First-principles data

According to hybrid DFT (HSE06), Ta on Dy's site in Dy2O3 (Ia-3) (on the 24d site with 6 O neighbours at a mean 2.28 Å) has a highest thermodynamically stable charge state of 2 e and a lowest thermodynamically stable charge state of -1 e.

According to r²SCAN with semicore states, an O atom (bonded to 2 In and 1 Ga at 1.82 to 2.13 Å) in non-crystalline In–Ga–Zn oxide with [In]:[Ga]:[Zn] = 3:1:2 (defect-free, quenched sample 3) (remark: such values missed their lab check; a learned potential made the glass) has a ¹⁷O quadrupole coupling constant (C_Q) of 4.68 MHz.

According to CCSD(T)//ωB97X-D3(BJ), dissociative attachment (e + PdBr → Pd + Br⁻, gas phase) (remark: not checked against measurements) has a 0 K thermochemical threshold energy of -0.85 eV.

According to r²SCAN+rVV10 on rescaled r²SCAN geometries, H trapped at a vacancy in iridium (Ir) (Fm-3m, No. 225) (H next to 3 Ir) has a vacancy trapping energy of interstitial hydrogen neglecting zero-point energy (positive when trapping is favorable) of 1.01 eV and a H–vacancy binding energy (relative to interstitial H, positive for attraction, with r2SCAN ZPE correction) of 0.92 eV.

According to HSE06//r²SCAN+rVV10, the reaction HF(g) → F(surface) + 1/2 H2(g) on initially bare AlN(10-10), after adsorbing 8.6 F per nm² (0.93 nm² cell) (remark: not checked against measurements; a rebuilt layer, which a real surface needn't reach) has an integral reaction energy at this coverage, averaged from zero coverage of -1.26 eV.

According to HSE06 on r²SCAN geometries, an O atom (bonded to 1 In, 1 Ga and 1 Zn at 1.87 to 2.12 Å) in amorphous InGaZnO4 (cooled at 3 K/ps) (defect-free, quenched sample 3) (remark: such values missed their lab check; a learned potential made the glass) has a ¹⁷O quadrupole coupling constant (C_Q) of 3.44 MHz.

According to HSE06 on r²SCAN geometries, an O atom (bonded to 4 In at 2.11 to 2.29 Å) in amorphous In-Zn-O with In:Zn = 2:1 (defect-free, quenched sample 2) (remark: such values missed their lab check; a learned potential made the glass) has a ¹⁷O quadrupole coupling constant (C_Q) of -1.84 MHz.

At the PBE0-D3(BJ)//ωB97X-D3(BJ) level, the gas-phase dissociative electron attachment e⁻ + Mo(EtCp)H2 → MoH2⁻ + EtCp (remark: not checked against measurements) shows a 0 K thermochemical threshold energy of 2.37 eV.

According to HSE06 on r²SCAN geometries, a Ga atom (bonded to 4 O; 3.88 Å from the defect) at interstitial H (charge +1; as a hydroxyl; nearest metals Ga at 2.5 Å, Ga at 2.5 Å, In at 2.6 Å, Ga at 2.9 Å and Ga at 3.3 Å) in non-crystalline In–Ga–Zn oxide with [In]:[Ga]:[Zn] = 1:2:1 (remark: such values missed their lab check; a learned potential made the glass) has a gallium-71 quadrupolar coupling C_Q of -15.1 MHz.

According to HSE06-D3(BJ)//r²SCAN+rVV10, the reaction Al* + 3 F* + pyridine(g) → Al vacancy + AlF3(py)(g) (py = pyridine) at a top Al atom (originally bonded to 5 F) on α-AlF<sub>3</sub>(01-12) at its fivefold-coordinated site (1.92 nm² cell) (remark: not checked against measurements) has a ΔE<sub>overall</sub> per atom removed of 3.29 eV.

According to r²SCAN+rVV10 with PBEsol's Born charges and ε∞, perovskite CaTiO3 with 1 Y for Ti and 1 F for O in 8 formula units (lowest arrangement found, stress-free, space group P1, pseudocubic axes a ≤ b ≤ c, single domain at 0 K and fixed strain) (remark: this method missed its lab check; the field probably drives it into or near another form; the cell is polar, so this may be a frozen ferroelectric's response; r2SCAN+rVV10 overestimates undoped CaTiO3's permittivity) has a large-signal permittivity along b over ±1 MV/cm of 106, a polarization change ΔP along b under a field of 1 MV/cm applied in the stiffer sense of 5.20 μC/cm², an energy storage density at 1 MV/cm along b, in the stiffer direction of 2.43 J/cm³, a change in polarization on applying 1 MV/cm along the softer of the ±b directions of 13.32 μC/cm² and a stored energy density ∫E dP from 0 to 1 MV/cm along b, on the softer side of the P–E curve of 6.83 J/cm³.

According to DD-RSH-CAM, P on Se's site in wurtzite CdSe (P63mc) (remark: a charge may not be stable; a lower state may be missing; a further charge may be stable; this method missed its lab check) has a highest thermodynamically stable charge state of 5 e.

According to RPBE, alumina (Al<sub>2</sub>O<sub>3</sub>) (R-3c, No. 167) (corundum-type structure, in hydrostatic tension) (remark: not checked against measurements; in r2SCAN an instability sets in before the peak) has a theoretical strength in hydrostatic tension at the first true-stress peak of 35.1 GPa and a mean linear engineering strain at peak stress of 10.9 %.

At the r²SCAN ΔSCF level, a Ga atom (neighbours O at 1.85, 1.85 and 1.92 Å; H at 1.54 Å; nearest metal Ga at 2.97 Å; 1.54 Å from the defect) at interstitial H (charge -1; as H on metal; nearest metals Ga at 1.5 Å, Ga at 2.7 Å, Ga at 2.9 Å, Ga at 3.1 Å and Ga at 3.4 Å) in Ga<sub>2</sub>O<sub>3</sub> (amorphous) (remark: not checked against measurements; a learned potential made the glass; usually not the lowest form at this charge; without the cell's charged background, about 0.2 eV higher per unit of positive charge) shows a ΔBE(Ga 2p) relative to the Ga mean in the defect-free film of -0.39 eV.

According to optB88-vdW//r²SCAN+rVV10, the reaction O-H* + AlMe2(OiPr) → O-AlMe(OiPr)* + CH4 (AlMe2(OiPr) = isopropoxodimethylaluminium) on O-covered TiN(111) (1 ML O in the sites the next N layer would occupy), 1/3 of the O carrying H (0.93 nm² cell) (remark: r2SCAN+rVV10 missed its lab check on barriers) has a transition-state level, with the zero of energy at the separated reactants of -1.95 eV.

According to ωB97M-V//ωB97X-D3(BJ), the gas-phase dissociation ZnEt(OH) → Zn(OH) + C2H5 (remark: not checked against measurements) has a dissociation energy at 0 K of 2.99 eV.